Calculated properties

r²SCAN+U+rVV10 predicts that CoCu$_2$O$_4$ in Fd-3m has a net magnetic moment μ of 0.14 μB per atom. r2SCAN gives Co$_3$Fe$_2$Si in Cmmm a mass density of 7.85 g/cm^3, an energy above the convex hull of competing phases of 43 meV/atom, a cohesive energy per atom of 5.00 eV/atom and a D(E$_F$) of 0.29 per eV per atom. r²SCAN+rVV10 gives a (130) slab of Sm4AlS2 in Cmcm a work function φ of 3.15 eV. When V2CaO6 (C2/m) is measured, the formation enthalpy is -2329.3 kJ/mol, or -2.6824 eV/atom (single crystal, 298 K). r2SCAN gives V$_2$CaO$_6$ in C2/m a heat of formation of -2.82 eV/atom. r2SCAN gives the (110) face of CuPrGe$_2$ in Cmcm a surface energy of 1.07 J/m². r2SCAN predicts that the (114) face of Ru$_2$TiHf in P4/mmm has a work function φ of 3.57 eV. Experiment gives Co3C (Pnma) a formation enthalpy of 3.95 kcal/mol (298 K). r2SCAN predicts that cementite-type Co$_3$C has a heat of formation of 0.23 eV/atom. r2SCAN predicts that GaSc in Pm-3m has a heat of formation of -0.63 eV/atom. HSE06 gives NbTaO$_4$ in C2/m a theoretical E$_{gap}$ of 0.64 eV. HSE06 predicts that monoclinic AlNbO4 in C2/m has a theoretical E$_g$ (direct) of 5.37 eV. Experimentally, La2O3 (P-3m1) has a band gap of 6.0 eV (approximate). G0W0 with the Bethe-Salpeter equation (from r²SCAN) predicts that hexagonal La$_2$O$_3$ (remark: estimated for the indirect exciton, with the direct one at 5.45 eV) has a theoretical optical gap E$_{opt}$ from G_0W_0 plus the Bethe-Salpeter equation of 5.30 eV. r2SCAN predicts that the (011) face of Ga$_6$Fe$_6$Sc in Immm has a work function φ of 4.22 eV. PBEsol+DMFT at 600 K with U = 4.9 eV and J = 0.48 eV gives RuLa$_2$N$_3$ in Immm (u: 4.9, j: 0.48, double counting: following, bands: pbesol, kelvin: 600) a minimum of the magnetic-ion character at the VBM and at the CBM (DMFT, 0 if gapless or if the gap is set by a wide band) of 0.00 %. r²SCAN+rVV10 gives the (10-17) face of Ge$_3$Te$_4$ in R-3m a work function φ of 4.97 eV. r2SCAN predicts that the (112) surface of BaPd2Sb2 in P4/nmm has a work function φ of 3.72 eV. derived from the RPA on the volume (on r²SCAN's orbitals) gives V2Ni9Cu in P4/mmm a theoretical density from the RPA equilibrium volume of 8.54 g/cm^3.